Simulation summary

BaAgF6 (#12) was studied in HSE06 hybrid DFT, where its calculated electronic band gap equals 0.00 eV.
A Ga atom occupying a Si lattice site (Ga(Si)) (site 1 of 8) in GeSi8C (#160) (1/32 substitution) was studied in GFN1-xTB (tight binding), where its N(E) within ~0.4 eV of EF equals 0.151 states/eV per atom.
Ba2SbSnP (#11) was studied in DFT-LDA, where its calculated electronic band gap equals 0.00 eV.
CoPTe (#14) was studied in DFT (PBEsol), where its atomic volume equals 16.6 Å3/atom.